orthorhombic ordered GaP0.25Sb0.75 (Cmmm); DFT-r2SCAN; calculated band gap 0.00 eV
orthorhombic InBAl3Sb5 (Imm2); DFT-HSE06; calculated band gap 0.59 eV
tetragonal LaLuCu2O2Se2 (P4mm); HISS; calculated band gap 2.62 eV
rhombohedral BaPd2Zn (R-3m); HSEsol; calculated band gap 0.00 eV
tetragonal V2IrCu (P4/mmm); DFT (LDA); calculated band gap 0.00 eV
monoclinic CdInGaSe2Te2 (C2), P = 4 GPa; DFT-HSE06; calculated band gap 1.91 eV
monoclinic ordered ZnSiP0.5As1.5 (C2), under biaxial strain of +2% in the (001) plane; DFT (LDA); calculated band gap 0.84 eV
27R-silicon carbide (R3m), under biaxial strain of -1.6% in the (0001) plane; DFT-r2SCAN; calculated band gap 2.30 eV [experimental value: unstrained SiC (3C): band gap = 2.3 eV (indirect; same value listed for 0 K and room temperature)]